DFT results

compound & space group & functional & remark & heat of formation [eV/atom] & measured \\
\hline
Hf$_{4}$Mo & C2/m & RPA@r2SCAN & - & 0.05 & - \\
LiAuAl$_{2}$Se$_{4}$ & I-42m & HSE06 hybrid DFT & - & -0.91 & - \\
Cu$_{3}$AsSe$_{3}$ & R3c & SevenNet-l3i5 (machine-learned potential) & - & -0.07 & Cu3AsSe3 (phase not stated): formation enthalpy = -151.5 kJ/mol (298 K, EMF) \\
SnPtO4 & I41md & RPA@r2SCAN & - & -1.21 & - \\
Hf$_{2}$W$_{7}$ & P-3m1 & PET-OMat-S (machine-learned potential) & - & 0.02 & - \\
Na$_{4}$CsH$_{5}$ & R-3m & vdW-DF3-opt2 & doubtful: it includes the strain energy of another functional's geometry & -0.22 & - \\
Sr$_{2}$BO$_{3}$Br & P321 & HSE06 hybrid DFT & - & -2.74 & - \\
AgCd2InSe4 & Cm & HSE06 hybrid DFT & - & -0.63 & - \\
MoTa$_{3}$Co$_{7}$Cu & P3m1 & DFT (PBEsol) & - & -0.15 & - \\
LaBiH$_{2}$I$_{4}$ & C2/m & vdW-DF-C09 & doubtful: it includes the strain energy of another functional's geometry & -1.19 & - \\
Pd$_{4}$B & R-3m & SCAN+rVV10 & doubtful: it includes the strain energy of another functional's geometry & -0.17 & - \\
SrCaLa2Ag2Te6 & Pm & AM05 & doubtful: it includes the strain energy of another functional's geometry & -1.24 & - \\
NiAl & R-3m & RPA@r2SCAN & - & -0.37 & NiAl (Pm-3m): formation enthalpy = -118 kJ/mol \\
K3RbMgP2 & R3m & PET-MAD-S 1.6 (machine-learned potential) & - & -0.47 & - \\
Mg$_{2}$Zn$_{2}$S$_{3}$Te & Pmmm & HSE06 hybrid DFT & doubtful: it includes the strain energy of another functional's geometry & -0.91 & - \\
Ge$_{5}$S$_{2}$SeTe$_{2}$ & I4mm & LAK & - & 0.01 & - \\